First-principles data

formula & space group & case & functional & result \\
\hline
Sc$_2$Ni$_2$Ge$_3$ & Cmcm & - & r²SCAN & cell length a 3.935 Å; unit-cell edge length b 17.03 Å; c 6.564 Å; volumetric mass density 6.421 g/cm^3; mean distance to the closest neighbouring atom 2.480 Å \\
SrCa$_3$Cu$_4$ & P3m1 & +2% uniaxial strain along [1-100] & r²SCAN & cell length a 4.242 Å; c 14.48 Å; volumetric mass density 3.449 g/cm^3; mean distance to the closest neighbouring atom 2.740 Å; shortest Sr–neighbor distance in the first coordination shell 3.173 Å; longest center-to-vertex distance in the Sr coordination polyhedron 3.227 Å \\
Ga3BN2P2 & P3m1 & - & r²SCAN & cell length a 3.402 Å; c 11.32 Å; volumetric mass density 4.535 g/cm^3; mean distance to the closest neighbouring atom 1.985 Å; shortest B–neighbor distance in the first coordination shell 1.926 Å; longest center-to-vertex distance in the B coordination polyhedron 2.024 Å \\
Ti$_2$In & Cmcm & - & GGA-PBEsol & cell length a 3.102 Å; unit-cell edge length b 14.44 Å; c 4.798 Å; volumetric mass density 6.508 g/cm^3; mean distance to the closest neighbouring atom 2.792 Å \\
Ba$_3$SrO$_4$ & Cmmm & - & HSE & cell length a 7.702 Å; unit-cell edge length b 10.88 Å; c 3.846 Å; volumetric mass density 5.807 g/cm^3; mean distance to the closest neighbouring atom 2.693 Å \\
CrNbCN & P4/mmm & +0.8% biaxial strain in the (001) plane & GGA-PBEsol & cell length a 3.100 Å; c 4.179 Å; volumetric mass density 7.068 g/cm^3; mean distance to the closest neighbouring atom 2.089 Å; shortest C–neighbor distance in the first coordination shell 2.089 Å; longest center-to-vertex distance in the C coordination polyhedron 2.192 Å \\
WMo$_3$Se$_8$ & P-6m2 & - & HSE06+D3 & cell length a 3.264 Å; c 26.22 Å; volumetric mass density 7.575 g/cm^3; mean distance to the closest neighbouring atom 2.508 Å; shortest Mo–neighbor distance in the first coordination shell 2.506 Å; longest center-to-vertex distance in the Mo coordination polyhedron 2.506 Å \\
Au$_5$Zn & P-62m & -0.5% uniaxial strain along [0001] & r²SCAN & cell length a 4.993 Å; c 4.730 Å; volumetric mass density 17.08 g/cm^3; mean distance to the closest neighbouring atom 2.851 Å; shortest Au–neighbor distance in the first coordination shell 2.823 Å; longest center-to-vertex distance in the Au coordination polyhedron 2.913 Å \\